Simulation summary

| crystal | space group | system | theory | result |
|---|---|---|---|---|
| YLa$_2$B$_3$O$_9$ | C2/c, #15 | - | DFT (r2SCAN) | mass per unit volume 4.99 g/cc; energy above the convex hull of competing phases 36 meV per atom; cohesion energy 7.03 eV atom⁻¹ |
| In$_6$IrRh | Cmmm, #65 | (001) surface plane | RPBE | DFT (RPBE) adsorption energy for H* -0.12 eV; DFT (RPBE) adsorption energy for S* -0.93 eV; ΔE_H* − ΔE_S* (RPBE) 0.80 eV |
| CoPaSi | Pnma, #62 | (100) surface plane, no spin | DFT (r2SCAN) | γ$_{surf}$ 2.01 J/m² |
| ordered MgSe$_{0.5}$S$_{0.5}$ | Pnma, #62 | gap: HSE06, wavelength: 589, thickness: 500 | r2SCAN with independent particles and HSE06's gap, at long wavelengths | n(0) (IPA) 2.03; long-wavelength birefringence in the independent-particle approximation 0.016 |
| ordered BeTe$_{0.75}$Se$_{0.25}$ | I-42m, #121 | - | DFT (r2SCAN) | shear modulus 46 GPa; modulus of elasticity in tension 111 GPa |
| VNiKO$_4$ | R-3, #148 | - | r2SCAN+U | formation energy -2.10 eV atom⁻¹ |
| Cu2GeSe3 | Cc | - | the study of doping limits (r2SCAN, against HSE06's band edges) | n-type doping limit below the conduction band minimum -0.04 eV; p-type pinning level E$_{pin}$ − E$_{VBM}$ -0.67 eV |
| GaGeO2(AsO4) | C2 | - | DD-r2SCANH with spin-orbit coupling | calculated bandgap energy 7.09 eV |